Computed values

ordered HfIrCoIn$_{0.5}$Al$_{0.5}$ (P$\bar{4}$m2, #115) by SCAN -> calculated E$_{gap}$ 0.00 eV
Mg2Rh3Pt (R-3m), at 2.5 GPa by DFT-HSE06 -> N(E) within ~0.2 eV of E$_{F}$ 0.325 states/eV per atom
Al$_{2}$Ga$_{2}$N$_{7}$Sc$_{3}$ (R3m, #160) by DFT-PBEsol -> calculated E$_{gap}$ 0.64 eV
AsLi$_{3}$SSe$_{3}$ (Cc, #9) by DFT-r2SCAN -> ΔE$_{f}$ -0.74 eV per atom
NbPtS$_{2}$Se$_{2}$ (Pm, #6), at 1 GPa by HSE06+D3(BJ) -> N(E) within ~0.2 eV of E$_{F}$ 0.320 states/eV per atom
O$_{2}$TeTm$_{2}$ (P$\bar{3}$m1, #164) by DFT-r2SCAN -> N(E) within ~0.2 eV of E$_{F}$ 1.061 states/eV per atom, electron spin polarization in an energy window around E$_{F}$ -87.80 %, maximum spin magnetic moment on a single atom 1.710 μB
γ′-AlCo$_{3}$ by HLE17 -> N(E) within ~0.2 eV of E$_{F}$ 0.605 states/eV per atom, average electron speed at the Fermi level 3.131 10⁵ m/s, electron spin polarization in an energy window around E$_{F}$ -44.76 %, maximum spin magnetic moment on a single atom 1.467 μB
Ag$_{2}$LaSi$_{2}$Sr (Pmma, #51) by TM -> N(E) within ~0.4 eV of E$_{F}$ 0.514 states/eV per atom